We ran GGA-PBEsol on NbLiO3 (space group R3c) (LiNbO3-type structure, in tension along [2-1-13], other stresses relaxed) (remark: not checked against measurements) and found that its ε_eng at peak tensile stress is 8.7 %.

When a free pair of neutral beryllium and yttrium atoms (lowest electronic state found, relative to the separate atoms) is calculated with scalar-relativistic CCSD(T) (remark: not checked against measurements), the pair potential V(r) at r = 0.1 Å is 10732.4 eV, the pair potential V(r) at r = 0.125 Å is 7412.4 eV, the pair potential V(r) at r = 0.15 Å is 5355.6 eV, the pair potential V(r) at r = 0.2 Å is 3101.8 eV, the pair potential V(r) at r = 0.25 Å is 2003.9 eV and the pair potential V(r) at r = 0.3 Å is 1386.4 eV.

We ran r²SCAN-D4//ωB97X-D3(BJ) on the electron-induced ion-pair dissociation of gaseous GeF4(NH3) into NH3⁺ and GeF4⁻ (remark: not checked against measurements) and found that its 0 K thermochemical threshold energy is 9.15 eV.

When the reaction O-H* + HfCp(NMe2)3 → O-Hf(C5H5)(NMe2)2* + HNMe2 (HfCp(NMe2)3 = (cyclopentadienyl)tris(dimethylamido)hafnium) at a full inhibitor layer of aniline (bound by aniline + OH* → C6H6N* + H2O; 4.2 per nm²) on amorphous HfO2 surface with an OH density of 6.7 nm⁻² (1.19 nm² cell) is calculated with ωB97M-V//r²SCAN+rVV10 (remark: not checked against measurements; a spectator ligand has slipped on or left its metal; a surface atom is drawn up, over an unknown barrier; one patch of a glass that a learned potential made), the reaction energy with the products still adsorbed, referenced to the separated reactants is 0.84 eV.

We ran PBE0-D3(BJ)/SMD//B3LYP-D4 with no outer waters on the aqueous conversion of [Cu(C3H2O4)(H2O)3] (square pyramidal, doublet, ligand bound by 2 carboxyl O) to [Cu(C3H2O4)(H2O)2] (square planar, doublet, ligand bound by 2 carboxyl O) (balanced by liquid water; ligand, in any protonation state: malonate) (remark: not checked against measurements) and found that its ΔG° at 25 °C is 2.7 kJ mol⁻¹.

We ran GGA-PBEsol on Co (space group P63/mmc) (in compression along [10-10], other stresses relaxed) and found that its strain energy at 9% compressive strain is 85.5 meV per atom, its strain energy at 9.2% compressive strain is 89.5 meV per atom, its strain energy at 9.5% compressive strain is 93.4 meV per atom and its strain energy at 10% compressive strain is 100.1 meV per atom.

When the (Vac_O + N_O) complex in alpha-quartz SiO2 (charge -1, atom: Si with 1 N at 1.62 Å, 2 O at 1.66 to 1.67 Å and 1 Si at 2.41 Å, 1.3 Å from the defect) is calculated with r²SCAN, the ground-state Bader charge of Si is 2.75 e and the change in Si Bader charge relative to the perfect crystal is -0.48 e.

When an In atom (neighbours O at 2.06, 2.08, 2.17, 2.20 and 2.22 Å; nearest metal Zn at 2.91 Å; 3.12 Å from the defect) at interstitial H (charge 0; as H on metal; nearest metals Zn at 1.8 Å, Zn at 1.8 Å, In at 3.0 Å, In at 3.1 Å and Zn at 3.2 Å) in In-Zn-O in the amorphous phase (In:Zn at. ratio 1:2) is calculated with HSE06 on r²SCAN geometries (remark: a learned potential made the glass; the structure isn't a minimum in HSE06; this method's Ga and In couplings were 30 to 70% too small in two measured radicals; the isotropic part lacks core polarization; this form is never the stable one in HSE06), the ¹¹⁵In hyperfine tensor average (A_xx + A_yy + A_zz)/3 is -20.2 MHz, the ¹¹⁵In hyperfine interaction along the principal axis of weakest coupling is -19.7 MHz, the ¹¹⁵In hyperfine coupling tensor principal component (intermediate in magnitude) is -20.4 MHz and the ¹¹⁵In A-tensor principal value (largest by absolute value) is -20.7 MHz.

When interstitial Cl in Rh2Si (space group Pnma) is calculated with r²SCAN + defect scattering theory (remark: not checked against measurements; a host atom left its site as it relaxed), the Tr(Δρ_0)/(3c) (c → 0) is 80.6 μΩ cm per at.%, the specific residual resistivity along the a axis (dilute limit) is 83.5 μΩ cm per at.%, the Δρ_0,b/c in the dilute limit is 92.6 μΩ cm per at.% and the dilute-limit defect resistivity per at.% for current along c is 65.7 μΩ cm per at.%.

We ran RPBE on rescaled r²SCAN geometries on a freestanding (112) thin film (t = 0.45 nm) of TaAs (space group I4_1md) (4 atomic layers, unlike faces with the top one Ta-terminated, 300 K, current along [11-1]) (remark: not checked against measurements) and found that its Sharvin conductance per unit width with E_F shifted by -0.2 eV is 3.06 G₀/nm, its Sharvin conductance per unit width with E_F shifted by -0.1 eV is 1.13 G₀/nm, its Sharvin conductance per unit width with E_F shifted by +0.1 eV is 1.13 G₀/nm and its Sharvin conductance per unit width with E_F shifted by +0.2 eV is 2.27 G₀/nm.

When the process IrHF(g) + e⁻ → IrH(g) + F⁺(g) + 2e⁻ is calculated with r²SCAN-D4//ωB97X-D3(BJ) (remark: not checked against measurements; a ground state's spin is unsure), the 0 K thermochemical threshold energy is 21.59 eV.

We ran r²SCAN+rVV10//rev-vdW-DF2 on the surface reaction CNH2(ads) → NH2(ads) + C(ads) on Si-terminated IrSi(011) (lattice constants b < a < c) (remark: not checked against measurements) and found that its reaction energy with each species adsorbed separately is 0.28 eV.

We ran GGA-PBEsol on monoclinic (P21/c) ZrO2 with Ta on 3.12% of the cation sites and N on 1.56% of the anion sites (stress-free, one quasi-random Zr31TaO63N cell) and found that its average clamped static dielectric constant is 20.9, its smallest principal value of ε_r^S (static) is 17.0, its intermediate principal low-frequency dielectric constant at constant strain, ionic plus electronic is 22.1 and its maximum principal value of the clamped static dielectric tensor (constant strain) is 23.7.

We ran GGA-PBEsol on a periodically ordered alloy containing 1 Pb_Si per 16 Si lattice sites in Si (space group Fd-3m) (neutral Si15Pb cell of symmetry F-43m, in tension along [111], other stresses relaxed) and found that its σ_true at 15% tensile strain is 16.6 GPa, its σ_true at 16.7% tensile strain is 16.8 GPa, its σ_true at 17.5% tensile strain is 16.7 GPa, its σ_true at 18.8% tensile strain is 16.5 GPa and its σ_true at 20% tensile strain is 15.6 GPa.

We ran r²SCAN on Be-substituted InAs (F-43m, 3.7% Be occupancy on the In site, 6.6×10²⁰ cm⁻³) (periodic array of neutral dopants, at the undoped r2SCAN+rVV10 lattice, no spin-orbit coupling) (remark: the same calculation in HSE06 missed its lab check) and found that its optical band gap widening of the undoped host with the same number of holes in the rigid-band model is 0.431 eV, its optical effective mass of the undoped host at the same hole concentration in the rigid-band approximation is 0.478 m0 and its unscreened ħω_p (undoped host, rigid bands, same hole concentration) is 1.38 eV.

We ran r²SCAN on wurtzite AlN with Lu on 41.7% of the cation sites (stress-free, one quasi-random Al28Lu20N48 cell, uniform polarization reversal through the layered hexagonal structure) (remark: not checked against measurements) and found that its energy barrier for polarization reversal is 137.1 meV per formula unit, its energy offset of the reversed-polarization state from the starting state, without dopant migration is -5.2 meV per formula unit and its P_s = ΔP/2 along the c axis is 103.6 μC/cm2.